Calculated properties

An H atom (of a hydroxyl; nearest O at 0.987 and 1.83 Å; its O has Zn at 1.97 Å (which has 4 O), In at 2.29 Å (6 O), In at 2.50 Å (6 O)) at interstitial H (charge -1; as a hydroxyl; nearest metals Zn at 2.2 Å, Zn at 2.3 Å, In at 2.5 Å, In at 2.6 Å and In at 2.7 Å) in non-crystalline InGaZnO4 formed by cooling at 270 kelvin per picosecond was studied in HSE06 on r²SCAN geometries (remark: such values missed their lab check, which had only other elements; a learned potential made the glass; metals trap two of the electrons, and in HSE06 such forms are almost never as stable as charge +1; includes a lasting rearrangement of the glass), where its ²H C_Q equals 0.226 MHz and its electric-field-gradient (EFG) asymmetry η equals 0.04.